Cu2La3Ge4 [C2/m] by r2SCAN -> ratio of the second-greatest to the greatest of the three principal plasma energies 0.92, share of sunlight that a flat surface absorbs 51 %, transmittance of daylight through a film 10 nm thick 31 %, plasmonic quality −ε1/ε2 at 633 nm 0.00, reflectance at 633 nm 47 %, contrast of the reflectance between polarisations at 633 nm 10 points
Hg13La3 [Amm2] by r2SCAN -> ratio of the second-greatest to the greatest of the three principal plasma energies 0.90, share of sunlight that a flat surface absorbs 32 %, transmittance of daylight through a film 10 nm thick 30 %, plasmonic quality −ε1/ε2 at 350 nm 0.66, reflectance at 350 nm 57 %, contrast of the reflectance between polarisations at 350 nm 15 points
Sc4BiTe3 [R-3m] by r2SCAN -> ratio of the second-greatest to the greatest of the three principal plasma energies 1, share of sunlight that a flat surface absorbs 57 %, transmittance of daylight through a film 10 nm thick 53 %, plasmonic quality −ε1/ε2 at 633 nm 0.00, reflectance at 633 nm 31 %, contrast of the reflectance between polarisations at 633 nm 4 points
Ni3Co4 [R-3m] by r2SCAN+rVV10 -> ratio of the second-greatest to the greatest of the three principal plasma energies 1, share of sunlight that a flat surface absorbs 28 %, plasmonic quality −ε1/ε2 at 800 nm 0.63, reflectance at 800 nm 71 %, contrast of the reflectance between polarisations at 800 nm 3 points
ZnFeTi4 [P4/mmm] by r2SCAN -> ratio of the second-greatest to the greatest of the three principal plasma energies 1, share of sunlight that a flat surface absorbs 42 %, transmittance of daylight through a film 10 nm thick 17 %, plasmonic quality −ε1/ε2 at 633 nm 0.01, reflectance at 633 nm 61 %, contrast of the reflectance between polarisations at 633 nm 0 points
W5Ta3 [Im-3m] by r2SCAN -> ratio of the second-greatest to the greatest of the three principal plasma energies 1, share of sunlight that a flat surface absorbs 36 %, transmittance of daylight through a film 10 nm thick 24 %, plasmonic quality −ε1/ε2 at 633 nm 0.21, reflectance at 633 nm 57 %, contrast of the reflectance between polarisations at 633 nm 0 points
CuRhSm2 [P21/m] by r2SCAN -> ratio of the second-greatest to the greatest of the three principal plasma energies 0.93, share of sunlight that a flat surface absorbs 43 %, transmittance of daylight through a film 10 nm thick 24 %, plasmonic quality −ε1/ε2 at 350 nm 0.358, reflectance at 350 nm 53 %, contrast of the reflectance between polarisations at 350 nm 5 points
Ga3Rh4Fe [P4/mmm] by r2SCAN -> ratio of the second-greatest to the greatest of the three principal plasma energies 1, share of sunlight that a flat surface absorbs 46 %, transmittance of daylight through a film 200 nm thick 0.00 %, plasmonic quality −ε1/ε2 at 555 nm 0.00, reflectance at 555 nm 50 %, contrast of the reflectance between polarisations at 555 nm 4 points
MoNb8Ti2 [C2/m] by r2SCAN -> ratio of the second-greatest to the greatest of the three principal plasma energies 0.96, share of sunlight that a flat surface absorbs 31 %, transmittance of daylight through a film 200 nm thick 0.00 %, plasmonic quality −ε1/ε2 at 555 nm 0.05, reflectance at 555 nm 54 %, contrast of the reflectance between polarisations at 555 nm 0 points
VCo4Ga3 [I4/mmm] by r2SCAN -> ratio of the second-greatest to the greatest of the three principal plasma energies 1, share of sunlight that a flat surface absorbs 46 %, transmittance of daylight through a film 200 nm thick 0.00 %, plasmonic quality −ε1/ε2 at 555 nm 0.00, reflectance at 555 nm 53 %, contrast of the reflectance between polarisations at 555 nm 2 points
ZrSi2-type LuGe2 by r2SCAN -> ratio of the second-greatest to the greatest of the three principal plasma energies 0.88, share of sunlight that a flat surface absorbs 37 %, transmittance of daylight through a film 10 nm thick 31.4 %, plasmonic quality −ε1/ε2 at 555 nm 0.18, reflectance at 555 nm 52 %, contrast of the reflectance between polarisations at 555 nm 11 points
HfSc2Se4 [Cmmm] by r2SCAN -> ratio of the second-greatest to the greatest of the three principal plasma energies 0.82, share of sunlight that a flat surface absorbs 61 %, transmittance of daylight through a film 200 nm thick 10 %, plasmonic quality −ε1/ε2 at 555 nm 0.00, reflectance at 555 nm 18 %, contrast of the reflectance between polarisations at 555 nm 4 points
Cu2YSi2 [I4/mmm] by r2SCAN -> ratio of the second-greatest to the greatest of the three principal plasma energies 1, share of sunlight that a flat surface absorbs 46 %, transmittance of daylight through a film 10 nm thick 28 %, plasmonic quality −ε1/ε2 at 633 nm 0.00, reflectance at 633 nm 52 %, contrast of the reflectance between polarisations at 633 nm 2 points
Al3Ta2Hf2 [P6/mmm] by r2SCAN -> ratio of the second-greatest to the greatest of the three principal plasma energies 1, share of sunlight that a flat surface absorbs 38 %, transmittance of daylight through a film 200 nm thick 0.00 %, plasmonic quality −ε1/ε2 at 555 nm 0.18, reflectance at 555 nm 62 %, contrast of the reflectance between polarisations at 555 nm 1 points
alpha-Ta by r2SCAN -> ratio of the second-greatest to the greatest of the three principal plasma energies 1, share of sunlight that a flat surface absorbs 32 %, transmittance of daylight through a film 10 nm thick 48 %, plasmonic quality −ε1/ε2 at 633 nm 0.76, reflectance at 633 nm 56 %, contrast of the reflectance between polarisations at 633 nm 0 points
B2 YS by r2SCAN -> ratio of the second-greatest to the greatest of the three principal plasma energies 1, share of sunlight that a flat surface absorbs 59 %, transmittance of daylight through a film 10 nm thick 71 %, plasmonic quality −ε1/ε2 at 633 nm 0.00, reflectance at 633 nm 25 %, contrast of the reflectance between polarisations at 633 nm 0 points
BiZrMg [P4/nmm] by r2SCAN -> ratio of the second-greatest to the greatest of the three principal plasma energies 1, share of sunlight that a flat surface absorbs 55 %, transmittance of daylight through a film 200 nm thick 0.00 %, plasmonic quality −ε1/ε2 at 555 nm 0.00, reflectance at 555 nm 48 %, contrast of the reflectance between polarisations at 555 nm 6 points
HfTaPt6 [P63/mmc] by r2SCAN -> ratio of the second-greatest to the greatest of the three principal plasma energies 1, share of sunlight that a flat surface absorbs 44 %, transmittance of daylight through a film 200 nm thick 0.00 %, plasmonic quality −ε1/ε2 at 555 nm 0.00, reflectance at 555 nm 50 %, contrast of the reflectance between polarisations at 555 nm 3 points
PdMg4Sr [Pmma] by r2SCAN -> ratio of the second-greatest to the greatest of the three principal plasma energies 0.95, share of sunlight that a flat surface absorbs 25 %, transmittance of daylight through a film 10 nm thick 33 %, plasmonic quality −ε1/ε2 at 300 nm 0.98, reflectance at 300 nm 55 %, contrast of the reflectance between polarisations at 300 nm 9 points
Hf5N2 [C2/c] by r2SCAN -> ratio of the second-greatest to the greatest of the three principal plasma energies 0.94, share of sunlight that a flat surface absorbs 48 %, transmittance of daylight through a film 10 nm thick 31 %, plasmonic quality −ε1/ε2 at 633 nm 0.00, reflectance at 633 nm 47 %, contrast of the reflectance between polarisations at 633 nm 2 points
AuCu3-type ThSn3 [Pm-3m] by r2SCAN+rVV10 -> ratio of the second-greatest to the greatest of the three principal plasma energies 1, share of sunlight that a flat surface absorbs 27 %, transmittance of daylight through a film 10 nm thick 17 %, plasmonic quality −ε1/ε2 at 633 nm 0.25, reflectance at 633 nm 64 %, contrast of the reflectance between polarisations at 633 nm 0 points
Rh3Mg2Pa [Cmmm] by r2SCAN -> ratio of the second-greatest to the greatest of the three principal plasma energies 0.80, share of sunlight that a flat surface absorbs 44 %, transmittance of daylight through a film 10 nm thick 22 %, plasmonic quality −ε1/ε2 at 633 nm 0.00, reflectance at 633 nm 56 %, contrast of the reflectance between polarisations at 633 nm 8 points
Zr3Cu3Sn3H2 [P-62m] by r2SCAN -> ratio of the second-greatest to the greatest of the three principal plasma energies 1, share of sunlight that a flat surface absorbs 47 %, transmittance of daylight through a film 10 nm thick 22 %, plasmonic quality −ε1/ε2 at 633 nm 0.00, reflectance at 633 nm 49 %, contrast of the reflectance between polarisations at 633 nm 2 points
Ru2ThGe2 [I4/mmm] by r2SCAN -> ratio of the second-greatest to the greatest of the three principal plasma energies 0.57, share of sunlight that a flat surface absorbs 51 %, transmittance of daylight through a film 10 nm thick 26 %, plasmonic quality −ε1/ε2 at 633 nm 0.00, reflectance at 633 nm 45 %, contrast of the reflectance between polarisations at 633 nm 17 points